Simulation summary

GeSe$_{2}$ in non-crystalline form, reaction Ge-Se + NH3 → Ge-NH2 + H-Se of one molecule with one Ge-Se bond, at one 2.35 Å bond picked as typical, with the attacked Ge bonded to 4 Se, and the leaving Se to 2 Ge at an angle of 107° to the bond, with the molecule beside it, before it reacts
functional: r2SCAN+rVV10
remark: a learned potential made the glass
interatomic distance from the attacked Ge center to the leaving-group Se: 2.35 Å
d(Ge–N) between the attacked atom and the N from the molecule: 4.44 Å
interatomic distance between the reacting molecule's N and the migrating H: 1.02 Å
separation between the departing selenium and the hydrogen being transferred: 5.49 Å